| Formula | Space group | System | Theory | Remark | Result |
|---|---|---|---|---|---|
| O2 Ti5 | - | (001)-oriented film, about 8 Å thick, with Hf for the outermost Ti | hybrid DFT (HSE06) | - | electron work function 2.89 eV |
| Mg1 Pd4 Sc2 Sn1 (11-20) | R-3m, #166 | 9.1 Å film | DFT (r2SCAN) | - | average nearest-neighbour interatomic distance 2.708 Å; slab thickness between the outermost nuclei 7.098 Å; min. internuclear distance 2.651 Å |
| Cd1 S1 Te2 Zn2 | I-4m2, #119 | - | hybrid DFT (HSE06) | - | volume per atom 27.6 A^3/atom |
| KHS | Pmc21 | (110) surface, 4.1 Å film | DFT (LDA) | - | EA 1.57 eV |
| Sb2 Se2 Te1 | R3m, #160 | I_Se (6-fold site), 1 in 14 | HSE06+D3(BJ) | - | theoretical width of the largest electronic gap close to E_F 0.611 eV; theoretical E_gap (HOMO-LUMO) 0.000 eV |
| Ti2Ru4PtAl3 | R3m | (11-20) surface, 4.3 Å film | vdW-DF2 | - | electron work function 4.91 eV |
| Al2 Au1 Mg8 (001) | Immm, #71 | 21.4 Å film | BEEF-vdW | - | electron work function 4.05 eV |
| In3 Sr2 | C2/m, #12 | Ag_In (9-fold site), 1 in 18 | DFT (r2SCAN) | - | near-Fermi-level density of states (DOS, window half-width ≈ 0.4 eV) 0.661 states/eV per atom |
| Br1 Cl3 I2 Rb2 Te1 | Cm, #8 | - | PET-MAD-S 1.6 (machine-learned potential) | - | transverse sound velocity v_t of the polycrystalline aggregate 1.094 km/s; Debye temperature Θ_D from the average sound velocity 109.4 K |
| S2 Se1 Te1 Zn4 | Pmm2, #25 | neutral Se_Te, 32-atom cell | MN15 | - | theoretical width of the largest electronic gap close to E_F 3.344 eV; theoretical E_gap (HOMO-LUMO) 3.344 eV |
| Al2 Hf6 N1 | Fm-3m, #225 | neutral H_i, 36-atom cell | r²SCAN+SOC | - | near-Fermi-level density of states (DOS, window half-width ≈ 0.4 eV) 0.672 states/eV per atom |
| ZrSn3Se8 | P-1 | S substituting for Se (site 1 of 4), 1 in 16 | r²SCAN+rVV10 | - | a-axis lattice constant 3.801 Å; lattice parameter b 6.631 Å; unit-cell parameter c 12.96 Å; average distance from the impurity site to the 3 nearest atoms 2.592 Å; per-atom volume change ΔV/V_0 -0.603 % |
| CuAl2-type Ta2Ni | I4/mcm | Ge substituting for Ni, 12.5% Ge | rev-vdW-DF2 | - | near-Fermi-level density of states (DOS, window half-width ≈ 0.4 eV) 0.882 states/eV per atom |
| O5 Ru1 W1 (100) | Pmma, #51 | 7.7 Å film | DFT-PBEsol | - | near-Fermi-level density of states (DOS, window half-width ≈ 0.2 eV) 0.395 states/eV per atom |
| Fe2 Te1 | P-3m1, #164 | 2D sheet, 1 layer | rVV10 | - | average nearest-neighbour interatomic distance 2.452 Å; vertical distance between the top and bottom atoms 4.668 Å; a-axis lattice constant 4.022 Å |
| Hf3 Ru1 Zn2 | P4/mmm, #123 | - | DFT-PBEsol | - | volume per atom 17.0 A^3/atom |
| Ag1 La1 Ni1 Si2 | P4/nmm, #129 | - | DFT-PBEsol | - | near-Fermi-level density of states (DOS, window half-width ≈ 0.4 eV) 0.382 states/eV per atom |
| Al1 As3 Ga3 Sb1 | R3m, #160 | neutral V_Al (next to 1 As and 3 Sb), 48-atom cell, from the pure elements | SevenNet-0 (machine-learned potential) | - | formation enthalpy 1.08 eV |
| S1 Sb2 Sc3 (11-20) | P-3m1, #164 | 7.8 Å film | r²SCAN+SOC | - | near-Fermi-level density of states (DOS, window half-width ≈ 0.2 eV) 0.437 states/eV per atom |
| Ag1 Ba1 Cr1 Te3 (010) | P21/m, #11 | 8.5 Å film | vdW-DF2 | - | net magnetization 0.50 μ_B/atom |
| MgZr3Ni8 | Cm | neutral Mg-on-Zr antisite (next to 1 Mg, 12 Ni and 3 Zr), 36-atom cell | hybrid DFT (HSE06) | - | near-Fermi-level density of states (DOS, window half-width ≈ 0.4 eV) 0.525 states/eV per atom |
| I2 Nb1 Se2 | - | neutral V_Nb in a sheet, 30-atom cell, from the pure elements | MACE-MPA-0+D3(BJ) (machine-learned potential) | - | formation enthalpy 3.31 eV |
| Co5 V1 Zn2 | I4/mmm, #139 | neutral Vac_Co (next to 6 Co, 2 V and 4 Zn), 32-atom cell | DFT (r2SCAN) | doubtful | near-Fermi-level density of states (DOS, window half-width ≈ 0.4 eV) 0.654 states/eV per atom; near-E_F spin polarization -59.53 %; total spin moment per cell 20.72 μ_B; largest local magnetic moment (spin contribution) 1.609 μ_B |
| AsP | - | Ge substituting for As in a sheet, 25% Ge | SOGGA | doubtful | total spin moment per cell 0.440 μ_B; largest local magnetic moment (spin contribution) 0.106 μ_B |